Simulation summary

Task: estimate the r2SCAN result for tetragonal CaCe2S2F4 (No. 139).
Answer: electron effective mass mn* (density of states) 0.46 m₀, NC (300 K) 8e+18 cm^-3, energy of the next same-spin conduction band above the lowest conduction band 0.40 eV, energy offset to the CBM of the other spin channel 0.20 eV, valence-band hole effective mass 3.1 m₀ and hole DOS mass mdh 3.1 m₀

Q: What does r2SCAN give for trigonal SrV2O6 (No. 162)?
A: The electron effective mass mn* (density of states) is 7.1 m₀, the NC (300 K) is 4.7e+20 cm^-3, the splitting between the lowest and second-lowest conduction bands is 0.58 eV, the valence-band hole effective mass is 1.6 m₀, the hole DOS mass mdh is 2.0 m₀ and the valence-band effective DOS at 300 K is 6.9e+19 cm^-3.

Q: What does r2SCAN give for triclinic PbTh(PO4)2 (No. 2)?
A: The electron effective mass mn* (density of states) is 25 m₀, the NC (300 K) is 3.1e+21 cm^-3, the splitting between the lowest and second-lowest conduction bands is 0.00 eV, the valence-band hole effective mass is 3.0 m₀, the hole DOS mass mdh is 4.8 m₀ and the valence-band effective DOS at 300 K is 2.7e+20 cm^-3.

Q: What does r2SCAN+rVV10 give for cubic Fr2LiYI6 (No. 225)?
A: The electron effective mass mn* (density of states) is 3.9 m₀, the NC (300 K) is 2e+20 cm^-3, the splitting between the lowest and second-lowest conduction bands is 0.00 eV, the valence-band hole effective mass is 1.2 m₀, the hole DOS mass mdh is 4.9 m₀ and the valence-band effective DOS at 300 K is 2.8e+20 cm^-3.